Calculated properties

CsNbF6 [R-3] by r2SCAN => calculated least direct gap 6.24 eV
BaNi(CO$_{3}$)$_{2}$ [R$\bar{3}$m] by HSE06 => calculated least direct gap 5.06 eV
Cs5ScO4 [Pmmn] by HSE06 => calculated least direct gap 3.02 eV, calculated band gap with spin-orbit coupling 2.94 eV
RbPuO$_{3}$Cl [P2$_{1}$/m] by r2SCAN => calculated least direct gap 1.36 eV, calculated band gap with spin-orbit coupling 1.17 eV